crystal	system	functional	remark	result
bare W(110)	reaction Hf(NMe2)4 → C8H23HfN4* + H* (by C-H scission; Hf(NMe2)4 = tetrakis(dimethylamido)hafnium) at a full inhibitor layer of acetone (bound by acetone → C3H5O* + ½ H2; 4.7 per nm²), 1.48 nm² cell	rev-vdW-DF2//r²SCAN+rVV10	not checked against measurements; an unconfirmed saddle	transition-state energy relative to the separated reactants 1.28 eV; Ea from the adsorbed state 1.94 eV; ΔETS = ETS(with inhibitor) − ETS(without inhibitor), best site on each surface 4.32 eV
OH-terminated monoclinic HfO2(-111) (2.3 terminal and 2.3 bridging OH nm⁻²)	tricarbonyl(2,3-dimethylbutadiene)ruthenium adsorbed, 1.31 nm² cell	transition-state theory on optB88-vdW//r²SCAN+rVV10	not checked against measurements	activation energy of non-dissociative desorption at 250 °C (Arrhenius) 0.97 eV; log10 of the rate constant for non-dissociative desorption in s⁻¹ at 150 °C 7.3; log10 of the rate constant for non-dissociative desorption in s⁻¹ at 250 °C 9.5; log10 of the rate constant for non-dissociative desorption in s⁻¹ at 350 °C 11.0; log10 of the rate constant for non-dissociative desorption in s⁻¹ at 450 °C 12.1
amorphous SiO2 surface with an OH density of 4.1 nm⁻²	reaction C6H6O3P* + H* → PhPO3H2 at a full inhibitor layer of phenylphosphonic acid (bound by PhPO3H2 + OH* → PC6H6O3* + H2O; 3.4 per nm²), 1.45 nm² cell	transition-state theory on rev-vdW-DF2//r²SCAN+rVV10	r2SCAN+rVV10 missed its lab check on layers' densities and losses; one patch of a glass that a learned potential made; the slab has a lower form	Arrhenius activation energy for desorption of the gaseous product at 250 °C 1.17 eV; common logarithm of k_des in s⁻¹ for the volatile product at 250 °C 8.0
bare TiN(100)	reaction MoO2Cl2 → MoO2Cl* + Cl* at a full inhibitor layer of octylphosphonic acid (bound by OctPO3H2 → PC8H18O3* + ½ H2; 5.0 per nm²), 1.78 nm² cell	r²SCAN+rVV10	not checked against measurements	adsorbed-product state energy with respect to the isolated reactants -0.07 eV
bare Ru(0001)	reaction [C4H9S]* + CoCp2 → C5H5* + [C4H9S]Co(C5H5) (CoCp2 = bis(cyclopentadienyl)cobalt) at a full inhibitor layer of butanethiol (bound by BuSH → C4H9S* + ½ H2; 5.7 per nm²), 1.57 nm² cell, gas at 10 Pa	transition-state theory on rev-vdW-DF2//r²SCAN+rVV10	not checked against measurements; from a constrained structure, not a true saddle; with estimated vibrations	log10 of the rate constant from the adsorbed state in s⁻¹ at 250 °C -47.7
clean Cu(111)	reaction Ru(tmm)(CO)3 → Ru(CO)3* + tmm* (Ru(tmm)(CO)3 = tricarbonyl(trimethylenemethane)ruthenium) at a full inhibitor layer of p-toluidine (bound by toluidine → C7H8N* + ½ H2; 4.0 per nm²), less one molecule per cell,, 1.48 nm² cell, gas at 10 Pa	transition-state theory on rev-vdW-DF2//r²SCAN+rVV10	not checked against measurements; from a constrained structure, not a true saddle; the inhibitors move aside, over an unknown barrier; the product can fall back, so it assumes a further step that takes 1 s; the top may be a constrained point on the way into the layer; with estimated vibrations	base-10 logarithm of the per-site net rate in s⁻¹ at 150 °C, assuming no competing reactions -15.6; base-10 logarithm of the per-site net rate in s⁻¹ at 250 °C, assuming no competing reactions -15.2; base-10 logarithm of the per-site net rate in s⁻¹ at 350 °C, assuming no competing reactions -14.8